Calculated properties

clean (0001) facet of Ru, reaction [C4H7O]* + Hf(MeCp)2Me(OMe) → Me* + [C4H7O]Hf(MeCp)2(OMe)* (Hf(MeCp)2Me(OMe) = methoxo(methyl)bis(methylcyclopentadienyl)hafnium) at a full inhibitor layer of butanal (bound by butanal → C4H7O* + ½ H2; 3.8 per nm²), less one molecule per cell,, A = 1.57 nm², P = 10 Pa | transition-state theory on r2SCAN+rVV10 (remark: not checked against measurements; an unconfirmed saddle; the product can fall back, so it assumes a further step that takes 1 s; with estimated vibrations) | log₁₀ of the net reaction rate per surface site (s⁻¹) at 150 °C, side reactions ignored: 0.8 | log₁₀ of the net reaction rate per surface site (s⁻¹) at 250 °C, side reactions ignored: -0.8 | log₁₀ of the net reaction rate per surface site (s⁻¹) at 350 °C, side reactions ignored: -3.4
gas-phase DI channel e⁻ + GeClBr₂ → 2e⁻ + GeBr₂⁺ + Cl | r2SCAN-D4//ωB97X-D3(BJ) (remark: not checked against measurements) | 0 K thermochemical threshold energy: 11.72 eV
fluorinated monoclinic ZrO2(001), with 7.5 bridging F per nm², after adsorbing 5.6 HF per nm², reaction HF(g) → HF(surface, split or whole), 1.07 nm² cell | r2SCAN+rVV10 (remark: not checked against measurements; a rebuilt layer, which a real surface needn't reach) | mean ΔE_rxn from zero up to this coverage: -1.51 eV | average ΔE of reaction over the coverage range from 3.7 per nm² to the present coverage: -1.38 eV
low-density amorphous InGaZnO₄ (5.53 g/cm³), O atom (bonded to 2 Ga and 1 Zn; 2.95 Å from the defect) at an O vacancy holding one H (charge -1; as H on metal; the missing O was bonded to 1 In and 2 Ga; nearest metals Ga at 1.6 Å, In at 2.3 Å, Ga at 2.6 Å, Zn at 3.5 Å and Ga at 3.5 Å) | LAK on r2SCAN geometries (remark: such values missed their lab check; a learned potential made the glass; metals trap two of the electrons, and in HSE06 such forms are almost never as stable as charge +1; includes a lasting rearrangement of the glass) | NQCC C_Q for ¹⁷O: 4.74 MHz
(2×1)-reconstructed Si(100) surface with one Si–NH₂ and one Si–H per dimer, all Si–NH₂ on the same side of the row, O atom (in Cl2MoO; bonded to Mo) of reacted MoO2Cl2 (split into Cl2MoO (on N) and O (on Si)), θ = 0.85 nm⁻² | r2SCAN ΔSCF on r2SCAN+rVV10 geometries (remark: not checked against measurements; other products may be lower) | ΔE_B(O 1s) relative to Mo-bonded O in MoO₂Cl₂ gas: -3.54 eV | initial-state contribution to the O 1s core-level shift relative to O bonded to Mo in gas-phase MoO₂Cl₂: -1.84 eV | final-state relaxation contribution to the O 1s chemical shift from oxygen bonded to molybdenum in the free MoO₂Cl₂ molecule: -1.70 eV
Be-doped wurtzite ZnO with Be on 8.33% of cation sites, (0001) layer biaxially strained by -1%, one quasi-random Zn₄₄Be₄O₄₈ structure, one polar domain | r2SCAN+rVV10 (remark: this method missed its lab check) | effective piezoelectric coefficient d33,f of a clamped film along the film normal: 4.54 pm/V
In-Ga-Zn oxide (amorphous, 4:2:3 metal atomic ratio), O atom (bonded to 2 In and 2 Zn; 2.40 Å from the defect) at an O vacancy (charge +2; the missing O was bonded to 2 In, 1 Ga and 1 Zn; nearest metals Ga at 2.1 Å, In at 2.4 Å, In at 2.5 Å, Zn at 2.7 Å and In at 3.0 Å) | DFT (r2SCAN) (remark: not checked against measurements; a learned potential made the glass; without the cell's charged background, about 0.2 eV higher per unit of positive charge; with the core hole its sign may differ) | ΔE_B(O 1s, initial state) with respect to the pristine-film O average: 0.45 eV | ΔE_B(O 1s, initial state) with respect to the same site in the defect-free cell: 0.61 eV
reaction GeHI₂(g) → GeHI(g) + I(g) | ωB97M-V//ωB97X-D3(BJ) (remark: not checked against measurements) | bond dissociation energy at 0 K: 1.30 eV
the gas-phase reaction [Sc(NEtMe)3]2 → 2 Sc(NEtMe)3 | ωB97M(2)//PBE0-D3(BJ) (remark: not checked against measurements) | enthalpy of dissociation at 298 K: 256.4 kJ/mol
HfSi₂ (hafnium disilicide) (Cmcm, orthorhombic), Hf-rich by 0.2 at.% | PBEsol + transition-state theory with r2SCAN vibrations (remark: the same calculation in r2SCAN missed its lab check on diffusion in compounds; a lower path may exist) | activation energy for net-transport (not tracer) diffusion of Hf along the a axis at 300 °C: 2.15 eV | base-10 logarithm of the net-transport diffusion coefficient of hafnium along [100], as distinct from its tracer value, in cm²/s at 100 °C: -35.6 | base-10 logarithm of the net-transport diffusion coefficient of hafnium along [100], as distinct from its tracer value, in cm²/s at 300 °C: -25.5 | base-10 logarithm of the net-transport diffusion coefficient of hafnium along [100], as distinct from its tracer value, in cm²/s at 400 °C: -22.6
amorphous Al2O3 with 7.2 OH per nm², MoCl5 adsorbed on a full inhibitor layer of methanethiol (bound by MeSH + OH* → CH3S* + H2O; 4.5 per nm²), 1.11 nm² cell, gas at 10 Pa | transition-state theory on optB88-vdW//r2SCAN+rVV10 (remark: not checked against measurements; one patch of a glass that a learned potential made; the slab has a lower form; with estimated vibrations) | log10 θ_mol,eq (fractional, non-reactive) at 400 °C: -3.8
low quartz (silica), silicon vacancy, charge 0, atom: O with 2 Si at 1.59 Å, 2.5 Å from the defect | r2SCAN ΔSCF (remark: such values missed their lab check) | O 1s binding energy shift with respect to the pristine bulk: -0.25 eV | O 1s initial-state CLS vs. defect-free bulk: -0.31 eV | final-state contribution to the O 1s core-level shift relative to the perfect crystal: 0.06 eV
H adsorbed on clean W(110), coverage 28.3 nm⁻², reaction 1/2 H2(g) → H(surface), surface unit cell of 0.85 nm² | rev-vdW-DF2//r2SCAN+rVV10 (remark: r2SCAN+rVV10 missed its lab check) | mean ΔE_rxn from zero up to this coverage: -0.33 eV | average ΔE of reaction over the coverage range from 21.2 per nm² to the present coverage: 0.23 eV
H-passivated Si(100)-2×1 surface (one H per dimer atom) relative to amorphous SiO₂ with 4.1 OH groups per nm², initial uptake of Si2Cl6 after the inhibitor (dimethylamino)trimethylsilane (100 Pa; a layer with a one-molecule gap in each cell wherever it stays), precursor pressure at the surface 10 Pa | transition-state theory on optB88-vdW//r2SCAN+rVV10 (no better than guessing on published processes) (remark: r2SCAN+rVV10 missed its lab check on sticking probabilities; first steps on ideal surfaces, not a film's selectivity; one patch of a glass that a learned potential made; the limits are for a further step that takes 1 s or no time; the slab has a lower form; this approach missed its lab check on selectivity) | lower bound on log10 of the ratio of the uptake rate on H-terminated Si to that on SiO₂ at 250 °C: -5.9 | upper bound on log₁₀[r_uptake(H-terminated Si)/r_uptake(SiO₂)] at T = 250 °C: -2.6
bare Mo(110) versus amorphous HfO2 with 6.7 OH per nm², initial uptake of tetrakis(dimethylamido)hafnium after the inhibitor butanal (100 Pa; a full layer wherever it stays), precursor at 10 Pa | transition-state theory on r2SCAN+rVV10 (no better than guessing on published processes) (remark: this method missed its lab check on sticking probabilities; first steps on ideal surfaces, not a film's selectivity; one patch of a glass that a learned potential made; this approach missed its lab check on selectivity; uptake on HfO2 is rough; uptake on Mo(110) may be too high) | orders of magnitude by which uptake on Mo(110) is faster than on HfO₂ at 150 °C: -37.4 | orders of magnitude by which uptake on Mo(110) is faster than on HfO₂ at 250 °C: -32.2 | orders of magnitude by which uptake on Mo(110) is faster than on HfO₂ at 350 °C: -28.6
F-terminated m-HfO₂(1̄11) (18.3 F nm⁻²), ligand transfer F* + SiCl4 → Cl* + SiFCl3, which hands Cl to a top Hf atom (originally bonded to 5 F and 3 O; already with 2 Cl in place of as many F; already 2.8 Å from its original site), surface unit cell of 1.31 nm² | HSE06-D3(BJ)//r2SCAN+rVV10 (remark: not checked against measurements; other bonds change too; the starting surface has a lower form; the surface is metastable, as it has a lower form) | overall reaction energy, separated reactants to separated products: -0.06 eV | reaction energy of the product desorption step: 0.95 eV
wurtzite GaN (P63mc), interstitial Ru | DD-RSH-CAM (remark: a lower state may be missing; less sure for a partly filled d or f shell; a charge may not be stable; this method missed its lab check) | charge-state transition level (+2/+1) referenced to the VBM: 3.00 eV | charge-state transition level (+2/+1) under the CBM: 0.63 eV | charge-state transition level (+1/0) referenced to the VBM: 3.17 eV | charge-state transition level (+1/0) under the CBM: 0.47 eV | charge-state transition level (0/−1) referenced to the VBM: 3.57 eV | charge-state transition level (0/−1) under the CBM: 0.06 eV
aqueous complexation of [La(H₂O)₉]³⁺ with the dianion C₂O₄²⁻ yielding [La(C₂O₄)(H₂O)₇]⁺ plus 2 H₂O, ligand, in any protonation state: oxalate | r2SCAN-D4/SMD//B3LYP-D4 with no outer waters (remark: the same calculation in ωB97M-V/SMD missed its lab check; the method's mean absolute error on like measurements is 8.8 log units) | log₁₀ K_bind (25 °C): 12.3
gas-phase reaction HfCl2(NH2)2 → HfCl(NH2)2 + Cl | PBE0-D3(BJ) | reactant Hf-Cl distance to the leaving group: 2.344 angstrom | total bond order to the leaving ligand (Wiberg-Mayer analysis): 0.97 | relaxed force constant of the bond that breaks: 227 N/m | sum of Bader atomic charges over the leaving ligand in the reactant: -0.67 e | unrelaxed electronic dissociation energy: 544 kJ/mol
gas-phase ion-pair formation e⁻ + SiH2(NMe3) → SiH2⁻ + NMe3⁺ + e⁻ | r2SCAN-D4//ωB97X-D3(BJ) (remark: not checked against measurements) | 0 K thermochemical threshold energy: 7.58 eV
interstitial H near the interface of monoclinic HfO2(001) on amorphous SiO2, 0.6 Å into the monoclinic HfO2 from interface 2, bonded to 1 O at charge +2, bonded to 1 Hf + 1 Si at charge -1, Fermi level at the VBM of monoclinic HfO2, against H2 molecules | HISS (remark: one site in one model; not checked against measurements) | formation energy (q = +2): -3.69 eV
interstitial Cl in non-crystalline In-Zn oxide of metal ratio In:Zn = 1:1, E_F at the CBM, referenced to ½Cl₂ | HISS (remark: a learned potential made the glass; not checked against measurements) | formation energy standard deviation among defect sites, charge -1: 0.32 eV
β-Si3N4 (P63/m), interstitial H, net spin 0 μB at charge +1 and 1 μB at charge 0, in a metastable form at charge +1 | DFT (r2SCAN) (remark: a lower electronic state was found; one charge is never the lowest (negative U); one vibration describes it poorly; from an extrapolated curve; such barriers missed their lab check, and real ones can be far lower) | classical electron trapping barrier from configuration-coordinate potential energy curves, defect charge +1 before capture: 0.04 eV | non-radiative electron-capture barrier by Marcus theory, starting from charge state +1: 0.07 eV | E_b (Marcus), hole capture, q = 0: 0.01 eV
NH adsorbed on Ir(211) precovered with 9.1 NH per nm², 1.09 nm² cell | r2SCAN+rVV10//rev-vdW-DF2 (remark: the same calculation in rev-vdW-DF2 missed its lab check on clean surfaces) | formation energy relative to NH₃(g) and H₂(g): 0.78 eV | change in adsorption energy relative to the clean surface (positive = weaker binding): 1.23 eV
Mo(110) with one Mo atom 2.1 Å below the surface replaced by Ir | rev-vdW-DF2 (remark: this method missed its lab check on pure metals) | energy to replace one molybdenum atom with iridium using the elemental solids as reservoirs: 0.37 eV | impurity segregation energy, E(this site) − E(same site type 4.4 Å deep): 0.04 eV
Be atom dissolved interstitially in amorphous InGaZnO₄, defect charge +2, E_F at mid-gap, mean over cells (lowest-energy site in each) | r2SCAN+rVV10 on r2SCAN geometries (remark: not checked against measurements; a learned potential made the glass) | E_sol vs. bulk Be: -5.21 eV | insertion energy relative to an isolated Be atom: -9.09 eV
the aqueous cleavage of the Ge-Sn bond of Ge(OH)3-SnH3 (a cluster model of GeSn) by HF, 3 further explicit waters, etchant at 1 mol/L, associative path | PBE0-D3(BJ)/SMD//B3LYP-D4 (remark: this method missed its lab check; the vibrations don't confirm a saddle) | Gibbs energy at 25 °C of the second transition state, where the germanium–tin bond breaks, referenced to infinitely separated reactants: 123.8 kJ/mol
non-crystalline In-Zn oxide of metal composition In:Zn = 1:5, O atom (bonded to 1 In and 3 Zn at 1.92 to 2.25 Å) (the higher in coupling of 2 such), sample 1, generated by quenching, no defect introduced | DFT (r2SCAN) (remark: such values missed their lab check; a learned potential made the glass) | NQCC C_Q for ¹⁷O: -1.60 MHz | EFG asymmetry parameter η: 0.27
reaction Ni(acac)2* → Ni(acac)* + acac* on Al/Ni-terminated NiAl(110) precovered with 2.4 CH3 per nm², 1.64 nm² cell, acac: acetylacetonate | harmonic transition-state theory on optB88-vdW//rev-vdW-DF2 (remark: the same calculation in rev-vdW-DF2 missed its lab check on clean surfaces' barriers; any barrier to entering the layer is left out; only an estimate, as no saddle converged; may be too fast, as any rise to the separated fragments isn't counted) | base-10 logarithm of the reaction probability per incident gas molecule at 300 °C, if not blocked by the layer: 0.0
non-crystalline Ga-Zn oxide of metal composition Ga:Zn = 1:5, interstitial H (charge 0; as H on metal; nearest metals Zn at 1.7 Å, Zn at 1.8 Å, Zn at 2.4 Å, Zn at 2.7 Å and Zn at 3.4 Å) | HSE06 on r2SCAN geometries (remark: not checked against measurements; a learned potential made the glass; the structure isn't a minimum in HSE06; this form is never the stable one in HSE06) | In, Ga and H hyperfine-induced ESR width (SD of the full spectrum about its centre): 13.3 mT | standard deviation of the full EPR spectrum due to In, Ga and H hyperfine splittings excluding the largest-contributing nucleus: 0.1 mT | normalized participation ratio of the spin density (~150-atom cell): 0.047
B1 lanthanum monoselenide, structure optimized with r2SCAN | DFT (PBEsol) (remark: without dispersion, so weakly bound layers or chains may lie too far apart) | ballistic-limit conductance per cross-sectional area, current crossing the (001) plane: 0.582 ×10¹⁵ S/m² | ballistic-limit conductance per cross-sectional area, current crossing the (110) plane: 0.617 ×10¹⁵ S/m² | ballistic-limit conductance per cross-sectional area, current crossing the (111) plane: 0.628 ×10¹⁵ S/m²
Ga atom dissolved interstitially in amorphous Ti₃₇Al₂₇C₃₆, inserted into the largest voids, then relaxed, average over sites | DFT (r2SCAN) (remark: a learned potential made the glass) | local magnetic moment of Ga in the relaxed position: 0.0 μ_B | nearest-neighbour distance from Ga at its equilibrium position: 2.24 angstrom